At the HSE06 level, TaHg₃ (space group P6̄m2) (lattice parameters set to TaAu₃ values) shows a calculated band gap of 0.00 eV.
According to rev-vdW-DF2, Ga₂SnGeSb₂Te₈ (space group Pm) has a calculated band gap of 0.00 eV.
At the LDA level, V₃C (space group Pnma) shows a calculated band gap of 0.00 eV.
According to mBEEF, RaMoF₆ (space group R3̄m) ((112̄0) plane strained biaxially by +2%) has a calculated band gap of 0.66 eV.
According to rev-vdW-DF2, Nb2CN (space group P-3m1) has a calculated band gap of 0.00 eV.
At the SCAN+rVV10 level, K₂Ba₂SbBi (space group P4mm) shows a calculated band gap of 0.90 eV.
At the HSE06+D3(BJ) level, anorpiment (arsenic(III) sulfide) (at p = 0.5 GPa) shows a calculated band gap of 2.59 eV. When As2S3 (amorphous) at ambient pressure is measured, the optical gap is 2.4 eV (Tauc gap, bulk glass, approximate).
At the HSE06 level, Ba₂Zn₂Sn (space group C2/c) shows a calculated band gap of 0.00 eV.